First-principles data

compound	system	theory	remark	log10 of the net rate per site in s⁻¹, ignoring competing reactions (150 °C)	log10 of the net rate per site in s⁻¹, ignoring competing reactions (250 °C)	log10 of the net rate per site in s⁻¹, ignoring competing reactions (350 °C)
a-HfO2 slab with 6.7 surface OH per nm²	reaction Hf(NEtMe)4 → HfC12H32N4(H)* (in which the surface's O-H bond parts, with what it took from the surface in brackets; Hf(NEtMe)4 = tetrakis(ethylmethylamido)hafnium) at a full inhibitor layer of trimethoxy(propyl)silane (bound by Si(nPr)(OMe)3 + H* → SiC5H13O2* + CH4O; 2.5 per nm²), 10 Pa gas pressure, 1.19 nm² cell	transition-state theory on r2SCAN+rVV10	not checked against measurements; an unconfirmed saddle; one patch of a glass that a learned potential made; other bonds change too; the product can fall back, so it assumes a further step that takes 1 s; with estimated vibrations	-22.8	-21.8	-21.3